First-principles data

## beta-gallia, Zr atom occupying a Ga lattice site paired with a Li atom occupying a Ga lattice site, charge -1, on the Ga site with 6 O at 1.94 to 2.07 Å
DFT-r2SCAN results
Bader charge of Ga (one atom 2.8 Å from the defect's centre): 2.00 e
Bader charge of O (one atom 3.3 Å from the defect's centre): -1.31 e
Bader charge of O (one atom 3.4 Å from the defect's centre): -1.31 e
Bader charge of O (one atom 3.5 Å from the defect's centre): -1.32 e
Bader charge of O (one atom 3.6 Å from the defect's centre): -1.34 e
Bader charge of Ga (one atom 4.0 Å from the defect's centre): 2.00 e

## bare GaAs(110), surface Ga atom (bonded to 3 As, and to C of the adsorbate; 0.3 Å below the adsorbate-free surface's top heavy atom) beside intact adsorbed AlMe3, coverage 0.74 per nm²
r2SCAN on r2SCAN+rVV10 geometries results
Bader charge of Ga (ground state): 0.83 e
Bader charge of Ga (with the core hole, counting its charge): 0.80 e